At the r²SCAN+rVV10 with HSE06 band edges level, InAs(110) covered by Rb2Te(110) shows a VBO (film − the substrate) of -0.93 eV and a CBO (film − the substrate) of 1.30 eV.